[ωB97X-D3(BJ)] gaseous SiCl3CH2CH3: μ = 2.16 D
[scalar-relativistic r2SCAN] an isolated pair of neutral Ga and Rb atoms, lowest electronic state found, positive if the Rb end is positive: dipole moment at R = 1.2 Å = 6.25 D, dipole moment at R = 1.3 Å = 6.54 D, dipole moment at R = 1.4 Å = 6.76 D, dipole moment at R = 1.5 Å = 6.93 D, dipole moment at R = 1.6 Å = 7.04 D, dipole moment at R = 1.8 Å = 7.15 D
[PBE0-D3(BJ)] gaseous HfBr4: μ = 0.00 D, energy of the highest occupied molecular orbital = -8.84 eV, theoretical E_LUMO − E_HOMO = 6.58 eV, E_ZPVE = 8.3 kJ/mol, standard molar entropy S°_m(298 K) = 402 J/(mol K), harmonic frequency of the strongest IR band = 275 cm^-1
[ωB97M-V without VV10//ωB97X-D3(BJ)] gaseous MoBr(CO)3, name: bromotricarbonylmolybdenum: dipole moment μ = 1.81 D
[ωB97M-V without VV10//ωB97X-D3(BJ)] gaseous iPr-amd, name: the neutral radical of the N,N'-diisopropylacetamidinato ligand: dipole moment μ = 1.79 D
[scalar-relativistic r2SCAN] isolated neutral Ar–Rh diatomic system, μ < 0 if Rh is δ−, lowest-energy electronic solution found: dipole moment at R = 1.2 Å = 1.43 D, dipole moment at R = 1.3 Å = 1.36 D, dipole moment at R = 1.4 Å = 1.17 D, dipole moment at R = 1.5 Å = 0.93 D, dipole moment at R = 1.6 Å = 0.70 D, dipole moment at R = 1.8 Å = 0.48 D
[ωB97X-D3(BJ)] gaseous Ta(C2H5)Br4: μ = 1.74 D
[scalar-relativistic r2SCAN] isolated neutral Te–I diatomic system, μ < 0 if I is δ−, lowest-energy electronic solution found: dipole moment at R = 2.4 Å = 0.34 D
[scalar-relativistic r2SCAN] isolated neutral P–Ni diatomic system, μ < 0 if Ni is δ−, lowest-energy electronic solution found: dipole moment at R = 0.5 Å = 2.00 D, dipole moment at R = 0.6 Å = 3.25 D, dipole moment at R = 0.7 Å = 5.54 D, dipole moment at R = 0.8 Å = -0.20 D, dipole moment at R = 0.9 Å = -0.35 D, dipole moment at R = 1 Å = -0.06 D
[scalar-relativistic r2SCAN] an isolated pair of neutral Cl and Bi atoms, lowest electronic state found, positive if the Bi end is positive: dipole moment at R = 2.2 Å = 1.48 D
[ωB97M-V without VV10//ωB97X-D3(BJ)] gaseous XeF2, name: xenon difluoride: dipole moment μ = 0.00 D
[scalar-relativistic r2SCAN] isolated neutral Be–Se diatomic system, μ < 0 if Se is δ−, lowest-energy electronic solution found: dipole moment at R = 0.35 Å = 4.61 D, dipole moment at R = 0.4 Å = 4.00 D, dipole moment at R = 0.45 Å = 2.69 D, dipole moment at R = 0.5 Å = 1.94 D, dipole moment at R = 0.6 Å = 1.53 D, dipole moment at R = 0.7 Å = 1.39 D